When Al1 In1 O1 S2 (C2, no. 5) is calculated with WC (remark: doubtful: it includes the strain energy of another functional's geometry), the formation energy is -1.3 eV/atom.

When As3 Ga3 In2 P2 (Cm, no. 8) is calculated with PET-OMat-S (machine-learned potential), the formation energy is -0.3 eV/atom.

We ran PBE+D3(BJ) on S3 Se1 W2 (Cm, no. 8) and found that its formation energy is -0.8 eV/atom.

We ran PET-OMat-S+D3(BJ) (machine-learned potential) on S1 Se3 Sn2 (Cm, no. 8) and found that its formation energy is -0.4 eV/atom.

We ran r2SCAN+rVV10 on Sc2 Te3 (R-3m, no. 166) (remark: doubtful: it includes the strain energy of another functional's geometry) and found that its formation energy is -1.4 eV/atom.

When a sheet of WMoTe4 (Pmn21) (1 layer) is calculated with PBE+D3(BJ), the formation energy is 0.0 eV/atom.

We ran r²SCAN on Na1 Nb1 O3 (C2/c, no. 15) and found that its formation energy is -2.7 eV/atom. As measured, Na1 Nb1 O3 (Pbcm) has a formation enthalpy of -1315.9 kJ/mol (298 K).

We ran PBEsol on C3 Hf2 Ti1 (P-3m1, no. 164) and found that its formation energy is -0.9 eV/atom.

We ran LDA on rutile-type VF2 (remark: doubtful: it includes the strain energy of another functional's geometry) and found that its formation energy is -2.5 eV/atom.

We ran MS2 on Ag1 Na1 Sc2 Se3 Te1 (Pmmm, no. 47) (remark: doubtful: it includes the strain energy of another functional's geometry) and found that its formation energy is -1.1 eV/atom.

We ran PET-OMAD-S (machine-learned potential) on Al1 As3 Ga2 (Cmc2_1, no. 36) and found that its formation energy is -0.3 eV/atom.

When MnP-type NiSi is calculated with PBE (remark: doubtful: it includes the strain energy of another functional's geometry), the formation energy is -0.5 eV/atom. In the lab, NiSi (Pnma) shows a formation enthalpy of -89.6 kJ/mol, or -0.464 eV/atom (298 K).

When Co8 Fe1 Se8 (Fm-3m, no. 225) is calculated with PET-OMat-S (machine-learned potential), the formation energy is -0.2 eV/atom.

When Br8 Hf1 Zr1 (P2, no. 3) is calculated with rev-vdW-DF2, the formation energy is -1.7 eV/atom.

When Al4 Ga1 P5 (I-4m2, no. 119) is calculated with PBE, the formation energy is -0.6 eV/atom.

When Cd2 Hf1 O6 Sn1 (Cm, no. 8) is calculated with revPBE, the formation energy is -1.8 eV/atom.

When O6 Sn1 Sr2 Zr1 (C2/m, no. 12) is calculated with MACE-MPA-0+D3(BJ) (machine-learned potential), the formation energy is -3.0 eV/atom.

We ran r²SCAN on Fe1 O3 V1 (R3c, no. 161) and found that its formation energy is -2.1 eV/atom.

We ran revPBE on Cd6 S5 Se1 (P3m1, no. 156) (remark: doubtful: it includes the strain energy of another functional's geometry) and found that its formation energy is -0.6 eV/atom.

When Cd2 Mg5 Te10 Zn3 (Pm, no. 6) is calculated with LDA (remark: doubtful: it includes the strain energy of another functional's geometry), the formation energy is -0.6 eV/atom.

When NbSiAs (P4/nmm) is calculated with r2SCAN+D3(BJ)-ATM, the formation energy is -0.7 eV/atom.

When Al1 Ga1 Ru2 (P4/mmm, no. 123) is calculated with PET-OMAD-S (machine-learned potential), the formation energy is -0.5 eV/atom.

When a 2D sheet of Ga1 In1 S1 Se1 (R3m, no. 160) (1-layer) is calculated with r2SCAN+D4 (remark: doubtful: it includes the strain energy of another functional's geometry), the formation energy is -0.6 eV/atom.

We ran r2SCAN+rVV10 on B1 N1 (P-6m2, no. 187) and found that its formation energy is -1.4 eV/atom. As measured, B1 N1 (phase not stated) has a formation enthalpy of -1.32 eV/atom (powder, 298 K, combustion calorimetry).

We ran PBEsol on GeCSi6 (Cm) and found that its formation energy is 0.2 eV/atom.

When Ge4 Si1 (C2/m, no. 12) is calculated with r²SCAN (remark: doubtful: it includes the strain energy of another functional's geometry), the formation energy is 0.0 eV/atom.

When Cu1 Nb1 (P6_3/mmc, no. 194) is calculated with PET-OMat-S (machine-learned potential), the formation energy is 0.6 eV/atom.

When In2 P1 Sb1 (R3m, no. 160) is calculated with MACE-MPA-0 (machine-learned potential), the formation energy is -0.1 eV/atom.

We ran PBEsol on Al1 Ga1 In2 O6 (R3, no. 146) and found that its formation energy is -2.0 eV/atom.

We ran PET-OMat-S (machine-learned potential) on C1 N2 Nb3 (Amm2, no. 38) and found that its formation energy is -0.9 eV/atom.

We ran rVV10 on Mo3 Pt1 Te8 (Pmm2, no. 25) and found that its formation energy is -0.1 eV/atom.

We ran PBEsol on As2 Ga6 P3 Sb1 (Cm, no. 8) and found that its formation energy is -0.3 eV/atom.